Calculations on PbFCl-type GdOCl (at a temperature of 600 K) with DFT-r2SCAN yield a Λ_median of heat-carrying phonons of 4.0 nm, a median group velocity of heat-carrying phonons of 2.5 km/s and a τ_median of heat-conducting phonons of 1.8 ps.

Calculations on Sc2Se3 in R-3 (at a temperature of 300 K) with DFT-r2SCAN yield a Λ_median of heat-carrying phonons of 45 nm, a median group velocity of heat-carrying phonons of 2.5 km/s and a τ_median of heat-conducting phonons of 17 ps.

With DFT-r2SCAN, we obtain for Mg7Si8O22(O2) in C2/m (at a temperature of 600 K) a Λ_median of heat-carrying phonons of 3.4 nm, a median group velocity of heat-carrying phonons of 3.7 km/s and a τ_median of heat-conducting phonons of 0.94 ps.

Calculations on Ba4Ir3NbO12 in R-3m (at 600 K) with DFT-r2SCAN yield a Λ_median of heat-carrying phonons of 9.4 nm, a median group velocity of heat-carrying phonons of 2.3 km/s and a τ_median of heat-conducting phonons of 4.2 ps.

With DFT-r2SCAN, we obtain for AgAlSeS in Cc (at a temperature of 300 K) a Λ_median of heat-carrying phonons of 8.1 nm, a median group velocity of heat-carrying phonons of 1.6 km/s and a τ_median of heat-conducting phonons of 5.5 ps.

Calculations on Rb3Sr2UO6 in C2/m (at a temperature of 600 K) with r2SCAN+U yield a Λ_median of heat-carrying phonons of 6.7 nm, a median group velocity of heat-carrying phonons of 2.3 km/s and a τ_median of heat-conducting phonons of 3.5 ps.

With r2SCAN+U, we obtain for alpha-MnMoO4-type CrVO4 (at a temperature of 600 K) a Λ_median of heat-carrying phonons of 32 nm, a median group velocity of heat-carrying phonons of 3.7 km/s and a τ_median of heat-conducting phonons of 7.0 ps.

Calculations on In4GeSb2Te in I-42m (at a temperature of 600 K) with r2SCAN+rVV10 yield a Λ_median of heat-carrying phonons of 57 nm, a median group velocity of heat-carrying phonons of 1.8 km/s and a τ_median of heat-conducting phonons of 32 ps.

With DFT-r2SCAN, we obtain for RbLiS in P4/nmm (at 300 K) a Λ_median of heat-carrying phonons of 41 nm, a median group velocity of heat-carrying phonons of 2.2 km/s and a τ_median of heat-conducting phonons of 16 ps.

With DFT-r2SCAN, we obtain for Bi2MgHfO6 in R3 (at a temperature of 300 K) a Λ_median of heat-carrying phonons of 40 nm, a median group velocity of heat-carrying phonons of 2.4 km/s and a τ_median of heat-conducting phonons of 14 ps.

With r2SCAN+rVV10, we obtain for Al2Se2S in C2/m (at a temperature of 300 K) a Λ_median of heat-carrying phonons of 52 nm, a median group velocity of heat-carrying phonons of 2.7 km/s and a τ_median of heat-conducting phonons of 17 ps.

Calculations on Zn2(SO3)(SO4) in P-1 (at a temperature of 300 K) with DFT-r2SCAN yield a Λ_median of heat-carrying phonons of 21 nm, a median group velocity of heat-carrying phonons of 2.6 km/s and a τ_median of heat-conducting phonons of 6.2 ps.